First-principles data

Compound	System	Theory	Remark	Oxygen-17 isotropic hyperfine coupling (HFC) [MHz]	Oxygen-17 principal hyperfine parameter A of smallest magnitude [MHz]	¹⁷O hyperfine tensor eigenvalue of second-largest magnitude [MHz]	Principal value of A(¹⁷O) with the largest magnitude [MHz]
amorphous mixed oxide of indium, gallium and zinc in the atomic proportions 10:1:1	O atom (neighbours In at 2.15 Å (which has 5 O), In at 2.16 Å (6 O), In at 2.19 Å (4 O), In at 2.34 Å (6 O); 3.18 Å from the defect) at an O vacancy (charge +1; the missing O was bonded to 4 In; nearest metals In at 2.2 Å, In at 2.2 Å, In at 2.3 Å, In at 2.3 Å and In at 3.4 Å)	r2SCAN	not checked against measurements; a learned potential made the glass; it may ionize in a larger cell; this form is never the stable one in HSE06	-44.8	-37.2	-37.6	-59.7
amorphous form of InGaZnO4	O atom (neighbours Ga at 1.83 Å (which has 4 O), Zn at 1.89 Å (4 O), Zn at 2.20 Å (4 O), In at 2.30 Å (6 O); 2.82 Å from the defect) at an O vacancy holding two H (charge +1; as two H on metals; the missing O was bonded to 1 Ga and 2 Zn; nearest metals Zn at 1.7 Å, Zn at 2.6 Å, Ga at 3.5 Å, Zn at 3.5 Å and Zn at 3.5 Å)	HSE06 on r²SCAN geometries	a learned potential made the glass; this form is never the stable one in HSE06	-19.9	-13.4	-13.5	-32.7
amorphous In-Ga oxide (In:Ga = 1:2)	O atom (neighbours Ga at 1.85 Å (which has 3 O), Ga at 1.87 Å (4 O), Ga at 2.06 Å (6 O); 2.7 Å from the defect) at an O vacancy (charge +1; the missing O was bonded to 1 In and 2 Ga; nearest metals Ga at 1.5 Å, Ga at 1.9 Å, In at 2.4 Å, Ga at 3.5 Å and Ga at 3.5 Å)	r2SCAN	not checked against measurements; a learned potential made the glass; this form is never the stable one in HSE06	-27.9	-14.3	-14.7	-54.5
amorphous mixed oxide of indium, gallium and zinc in the atomic proportions 2:1:3	O atom (neighbours Zn at 1.92 Å (which has 4 O), In at 2.03 Å (4 O), In at 2.09 Å (6 O); 3.18 Å from the defect) at an O vacancy (charge +1; the missing O was bonded to 1 In and 2 Zn; nearest metals Zn at 1.6 Å, In at 2.0 Å, Zn at 2.5 Å, Zn at 3.3 Å and Zn at 3.4 Å)	r2SCAN	not checked against measurements; a learned potential made the glass; the structure isn't a minimum in HSE06; it may ionize in a larger cell; this form is never the stable one in HSE06	-52.1	-38.4	-38.9	-79.1